DFT results

- A15 Mo3Ge, W_Mo, 16.7% W doping: DFT (PBEsol) density of states within about 0.4 eV of the Fermi level 0.498 states/eV per atom
- Ti3Si5Ge [#5]: vdW-DF-cx density of states within about 0.4 eV of the Fermi level 0.425 states/eV per atom
- NiPdLa4 [#124]: DFT (PBEsol) density of states within about 0.4 eV of the Fermi level 1.162 states/eV per atom
- SnIrNp [#189], Ga_Sn, 16.7% Ga doping: DFT-LDA density of states within about 0.4 eV of the Fermi level 2.150 states/eV per atom, spin polarisation near the Fermi level 79.97 %, net spin moment of the cell 19.28 μB, largest spin moment on one atom 3.077 μB
- rock salt zirconium monocarbide [#225], Ce_Zr, 1/16 substitution: DFT-LDA density of states within about 0.4 eV of the Fermi level 0.204 states/eV per atom
- AlPtLu [#62]: r2SCAN meta-GGA density of states within about 0.4 eV of the Fermi level 0.432 states/eV per atom
- GaInTi2 [#123], W_Ti, 1/16 substitution: v2-sregTM density of states within about 0.4 eV of the Fermi level 0.687 states/eV per atom
- In4Ag [#139]: MS-PBEl (remark: doubtful) density of states within about 0.4 eV of the Fermi level 0.389 states/eV per atom
- Mo3TiS7Se [#6], V_S⁰ (site 7 of 7), periodic cell with 24 atoms: r2SCAN meta-GGA density of states within about 0.4 eV of the Fermi level 0.365 states/eV per atom
- Mo2WNbTe8 [#6]: MS1 density of states within about 0.4 eV of the Fermi level 0.337 states/eV per atom
- Ga5AlN2As4 [Cm], Bi substituting for As (site 4 of 4), 1 in 12: HSE06 hybrid DFT density of states within about 0.4 eV of the Fermi level 0.024 states/eV per atom
- Ca3Zn [Cmcm], Hf substituting for Ca (6-fold site), 1 in 18: MVS density of states within about 0.4 eV of the Fermi level 0.856 states/eV per atom
- TiNb2Al9 [Fmmm]: HSE06 hybrid DFT density of states within about 0.4 eV of the Fermi level 0.232 states/eV per atom
- TaCrAlC [P-6m2], neutral Al interstitial, 32-atom cell: DFT (PBEsol) density of states within about 0.4 eV of the Fermi level 0.631 states/eV per atom, spin polarisation near the Fermi level 12.61 %, largest spin moment on one atom 0.518 μB
- ScSe [P63/mmc], neutral O interstitial, 36-atom cell: r2SCAN meta-GGA density of states within about 0.4 eV of the Fermi level 0.557 states/eV per atom
- AgIrRu6 [#123], Pd_Ag, 1/4 substitution: DFT (PBEsol) density of states within about 0.4 eV of the Fermi level 1.132 states/eV per atom